(011̄2) surface of α-AlF₃ at its hexacoordinate site, reaction Al(CF3COO)2* + F* → Al vacancy + AlF(CF3COO)2(g) at a top Al atom (originally bonded to 6 F), 1.92 nm² cell by RPBE//r2SCAN+rVV10 (remark: not checked against measurements; a state may be metastable) → energy required for desorption of the etch product 2.95 eV
MnCl₂(101̄4) surface, reaction Mn(OiPr)* + Cl* → Mn vacancy + MnCl(OiPr)(g) at a top Mn atom (originally bonded to 5 Cl), 1.58 nm² cell by r2SCAN+rVV10 (remark: not checked against measurements) → energy required for desorption of the etch product 3.13 eV
FeCl₂(101̄4) surface, reaction Fe(NH3)* + 2 Cl* → Fe vacancy + FeCl2(NH3)(g) at a top Fe atom (originally bonded to 5 Cl), 1.50 nm² cell by HSE06-D3(BJ)//r2SCAN+rVV10 (remark: not checked against measurements; includes a rearrangement of the surface; the vacancy's form may be peculiar to r2SCAN+rVV10) → energy required for desorption of the etch product 3.38 eV
fluorinated monoclinic HfO2(-111), with 18.3 F per nm², reaction Hf(CH3CN)2* + 4 F* → Hf vacancy + HfF4(CH3CN)2(g) at a top Hf atom (originally bonded to 6 F; already out on the surface, 6.3 Å from its lattice site), in a rebuilt form of the surface, 1.31 nm² cell by RPBE//r2SCAN+rVV10 (remark: not checked against measurements; the surface has many rebuilt forms, and lower ones may exist; the surface is metastable, as it has a lower form) → energy required for desorption of the etch product 0.94 eV
SnF₄(001) surface, reaction Sn(CH3COO)2* + 2 F* → Sn vacancy + SnF2(CH3COO)2(g) at a top Sn atom (originally bonded to 6 F), 1.65 nm² cell by HSE06-D3(BJ)//r2SCAN+rVV10 (remark: not checked against measurements) → energy required for desorption of the etch product 3.37 eV
amorphous form of HfOF₂, reaction Hf(CO)2* + 4 F* → Hf vacancy + HfF4(CO)2(g) at a top Hf atom (originally bonded to 6 F), 1.39 nm² cell by r2SCAN+rVV10 (remark: not checked against measurements; a state may be metastable; one site of one small amorphous model) → energy required for desorption of the etch product 3.17 eV
β-ZrF4(100) with one added ZrF4 unit, reaction Zr(CO)2* + 4 F* → ZrF4(CO)2(g) at the added Zr atom (originally bonded to 6 F), 1.54 nm² cell by rev-vdW-DF2//r2SCAN+rVV10 (remark: not checked against measurements) → energy required for desorption of the etch product 1.54 eV
AgCl(100) surface, reaction Ag(OCH3)* → Ag vacancy + Ag(OCH3)(g) at a top Ag atom (originally bonded to 4 Cl), 1.81 nm² cell by r2SCAN+rVV10 (remark: not checked against measurements; the whole slab distorted, so it may not be the real surface) → energy required for desorption of the etch product 3.28 eV
CuCl(110) surface, reaction Cu(N2H4)2* + Cl* → Cu vacancy + CuCl(N2H4)2(g) at a top Cu atom (originally bonded to 3 Cl), 1.60 nm² cell by HSE06-D3(BJ)//r2SCAN+rVV10 (remark: not checked against measurements; the whole slab distorted, so it may not be the real surface) → energy required for desorption of the etch product 2.54 eV
YF₃(010) with a single YF₃ unit added, reaction YCl* + 2 F* → YF2Cl(g) at the added Y atom (originally bonded to 6 F), 1.66 nm² cell by ωB97M-V//r2SCAN+rVV10 (remark: not checked against measurements) → energy required for desorption of the etch product 3.39 eV
LiF(100) surface, reaction Li(PEt3)* + F* → Li vacancy + LiF(PEt3)(g) at a top Li atom (originally bonded to 5 F), 1.18 nm² cell by rev-vdW-DF2//r2SCAN+rVV10 (remark: not checked against measurements) → energy required for desorption of the etch product 3.51 eV
fluorinated α-Al2O3(0001), with 10.2 F per nm², reaction Al(OH)3* → Al vacancy + Al(OH)3(g) at a top Al atom (originally bonded to 3 F and 3 O), in a rebuilt form of the surface, 1.37 nm² cell by ωB97M-V//r2SCAN+rVV10 (remark: not checked against measurements; a state may be metastable; the surface has many rebuilt forms, and lower ones may exist) → energy required for desorption of the etch product 6.27 eV